Simulation summary

When Ba3Ge6O12N2 (space group P-3, No. 147) is calculated with r2SCAN, the rms displacement at 298 K (Ba, c) is 0.108 Å, the rms displacement at 298 K (Ba, perpendicular to c) is 0.108 Å, the rms displacement at 298 K (Ge, c) is 0.082 Å, the rms displacement at 298 K (Ge, perpendicular to c) is 0.077 Å, the rms displacement at 298 K (O, c) is 0.094 Å and the rms displacement at 298 K (O, perpendicular to c) is 0.115 Å.
When LaPdBi (space group F-43m) (at 300 K) is calculated with r2SCAN+rVV10, the median free path (heat carriers) is 19 nm, the median speed (heat carriers) is 1.8 km/s and the median lifetime (heat carriers) is 9.7 ps.
When Sr3Pt2O6 (space group C2/c, No. 15) (calculated at 300 K) is calculated with r2SCAN, the lattice thermal conductivity (a) is 5.5 W/(m K), the lattice thermal conductivity (b) is 3.3 W/(m K) and the lattice thermal conductivity (c) is 5.4 W/(m K).
We ran r2SCAN on CsUO3F (space group P2_1/m, No. 11) (calculated at 300 K) and found that its cubic forces at classical thermal displacements percent of harmonic is 16, its four phonon percent of heat carrying phonons scattering is 13 and its tunnelling percent of conductivity is 14.